Computed values

formula	space group	method	theoretical band gap [eV]
Ge1 K2 Mg1 S4	I4̄2m	TM	3.1
copper aluminum dioxide	Pna2₁	HSE06 hybrid DFT	1.9
Cu3Al	I4/mmm	HSE12	0.0
Ag1 Al2 Cu1 S4	I4̄2m	SOGGA11	1.2